| Crystal | System | Method | Remark | Result |
|---|---|---|---|---|
| Sn-doped Ge (Fd-3m, 3.12 at.% substitutional Sn, 1.4×10²¹ cm⁻³) | regularly spaced neutral dopants, constrained to the pristine r2SCAN cell, no SO coupling, CBM assigned to the L point | r²SCAN | not checked against measurements | host-core-aligned shift of the valence band maximum (VBM) with doping 0.039 eV; unfolded spectral weight of the valence band maximum 98 %; Sn contribution to the valence band maximum 4.6 %; CBM shift upon doping, with host-core alignment 0.038 eV; spectral weight P_Km(k) of the conduction band edge state 97 %; Sn character of the CBM 2.3 % |
| 2H-WS2 (P63/mmc) with Nb on 12.5% of the W sites (2.3×10²¹ cm⁻³) | bulk layered crystal, periodic array of neutral dopants, at the undoped r2SCAN+rVV10 lattice, no spin-orbit coupling | TASK on r2SCAN+rVV10 geometries | not checked against measurements | host-core-aligned shift of the valence band maximum (VBM) with doping 0.246 eV; unfolded spectral weight of the valence band maximum 93 %; Nb contribution to the valence band maximum 12 %; CBM shift upon doping, with host-core alignment 0.095 eV; spectral weight P_Km(k) of the conduction band edge state 91 %; Nb character of the CBM 2.0 % |